First-principles data

gas-phase dissociation NbF4(OiPr)⁺ → NbF4⁺ + OiPr | ωB97M-V//ωB97X-D3(BJ) (remark: not checked against measurements; the ion is at best metastable) | dissociation energy at 0 K: 2.06 eV
the gas-phase dissociation NbF4(OiPr)⁻ → NbF4⁻ + OiPr | ωB97M-V//ωB97X-D3(BJ) (remark: not checked against measurements) | dissociation energy at 0 K: 3.87 eV
gas-phase dissociation WF6(thf)⁺ (in loosely held pieces) → WF6 + THF⁺, thf: tetrahydrofuran | ωB97M-V//ωB97X-D3(BJ) (remark: not checked against measurements) | dissociation energy at 0 K: 0.24 eV
gas-phase dissociation AlCl2(hmds)⁺ → AlCl(hmds) + Cl⁺, hmds: bis(trimethylsilyl)amido | ωB97M-V//ωB97X-D3(BJ) (remark: not checked against measurements) | dissociation energy at 0 K: 9.73 eV
gas-phase dissociation PtF(acac)⁺ → Pt(acac) + F⁺, acac: acetylacetonato | ωB97M-V//ωB97X-D3(BJ) (remark: not checked against measurements) | dissociation energy at 0 K: 13.37 eV
gas-phase dissociation Sc(vinyl)3⁺ (rearranged) → Sc(vinyl)2 + C2H3⁺ | ωB97M-V//ωB97X-D3(BJ) (remark: not checked against measurements; unsure, as CCSD(T) disagrees) | dissociation energy at 0 K: 6.67 eV
gas-phase dissociation Ge(OH)(dmap)⁺ → Ge(OH) + dmap⁺ (rearranged), dmap: 1-dimethylamino-2-propoxo | ωB97M-V//ωB97X-D3(BJ) (remark: not checked against measurements) | dissociation energy at 0 K: 1.13 eV
gas-phase dissociation Te(NH2)(NHtBu)⁺ → Te(NH2)⁺ + NHtBu | ωB97M-V//ωB97X-D3(BJ) (remark: not checked against measurements; a ground state's spin is unsure; the ion is at best metastable) | dissociation energy at 0 K: 3.02 eV
the gas-phase dissociation CoCp(CO)(NCMe)⁻ (in loosely held pieces) → CoCp(CO)⁻ + MeCN, NCMe: acetonitrile | ωB97M-V//ωB97X-D3(BJ) (remark: not checked against measurements; the double hybrid and the other functionals disagree; the ion may have a lower form; spin-contaminated) | dissociation energy at 0 K: 0.49 eV
the gas-phase dissociation MnCp(CO)(OH2)⁻ (in loosely held pieces) → Mn(CO)(OH2)⁻ (as loosely held pieces) + Cp | ωB97M-V//ωB97X-D3(BJ) (remark: not checked against measurements; spin-contaminated; a ground state's spin is unsure) | dissociation energy at 0 K: 3.28 eV
gas-phase dissociation TeCl(NMe2)⁺ → TeCl + NMe2⁺ (rearranged) | ωB97M-V//ωB97X-D3(BJ) (remark: not checked against measurements; the ion is at best metastable) | dissociation energy at 0 K: -0.21 eV
H⁻ formation from gas-phase SbH2(NiPr2)⁻ by neutral loss of SbH(NiPr2) | ωB97M-V//ωB97X-D3(BJ) (remark: not checked against measurements; the ion is at best metastable) | dissociation energy at 0 K: 1.58 eV